1. CoSi2 [Fm-3m], fluorite-type structure, in uniaxial strain normal to (110), lateral lattice held: r2SCAN (remark: past the first instability in r2SCAN) length of the most stretched Co–Si bond at 15% tensile strain 2.499 angstrom, length of the most stretched Co–Si bond at 18% tensile strain 2.545 angstrom, length of the most stretched Co–Si bond at 21% tensile strain 2.592 angstrom, length of the most stretched Co–Si bond at 24% tensile strain 2.640 angstrom, length of the most stretched Co–Si bond at 27% tensile strain 2.689 angstrom, length of the most stretched Co–Si bond at 30% tensile strain 2.738 angstrom